First-principles data

[r2SCAN] Si3O3N2 [Cmc21], (021) facet (remark: may be polar): surface energy σ = 2.43 J m-2
[r2SCAN] Ta7WSi16 [I4/mmm], (101) facet: surface energy σ = 2.21 J m-2
[r2SCAN] ThNi2Si2 [I4/mmm], (112) facet, spin-unpolarized: surface energy σ = 1.76 J m-2
[r2SCAN] CuAg3Au2 [C2/m], (100) facet: surface energy σ = 1.11 J m-2
[r2SCAN] AlMo(PO4)3 [R-3], (01-12) facet (remark: may be polar): surface energy σ = 1.16 J m-2
[r2SCAN] Mg5Ag9 [Pmma], (100) facet: surface energy σ = 0.89 J m-2
[r2SCAN] ScInAl2O6 [Pna21], (011) facet: surface energy σ = 1.23 J m-2
[r2SCAN+rVV10] Na2Li4Au3Sn3 [P3m1], (0001) facet: surface energy σ = 0.40 J m-2